BaYMg2Au4 (R-3m) by r2SCAN meta-GGA -> perceptual lightness L* 83, CIELAB a* (+ red, − green) -5, b* 14, C*<sub>ab</sub> 15
Ca<sub>5</sub>Cu<sub>2</sub>Cd (I4/mcm) by r2SCAN meta-GGA -> perceptual lightness L* 88, CIELAB a* (+ red, − green) -1, b* 5, C*<sub>ab</sub> 5
Ba<sub>2</sub>AgAu (P2<sub>1</sub>/m) by r2SCAN meta-GGA -> perceptual lightness L* 78, CIELAB a* (+ red, − green) -2, b* 20, C*<sub>ab</sub> 20
SrMg4Sn3 (P4/mmm) by r2SCAN meta-GGA -> perceptual lightness L* 79, CIELAB a* (+ red, − green) -2, b* -4, C*<sub>ab</sub> 5
Y<sub>4</sub>AlSe<sub>2</sub> (Cmcm) by r2SCAN+rVV10 -> perceptual lightness L* 71, CIELAB a* (+ red, − green) 1, b* 2, C*<sub>ab</sub> 2
Ca<sub>2</sub>Ni<sub>4</sub>GeSb<sub>3</sub> (P-4m2) by r2SCAN meta-GGA -> perceptual lightness L* 72, CIELAB a* (+ red, − green) 2, b* 14, C*<sub>ab</sub> 15
Pd<sub>3</sub>AuZn<sub>4</sub> (P4/mmm) by r2SCAN meta-GGA -> perceptual lightness L* 83, CIELAB a* (+ red, − green) 4, b* 14, C*<sub>ab</sub> 14
SrZrCu<sub>4</sub>Al<sub>2</sub> (P-6m2) by r2SCAN meta-GGA -> perceptual lightness L* 77, CIELAB a* (+ red, − green) -1, b* 0.00, C*<sub>ab</sub> 1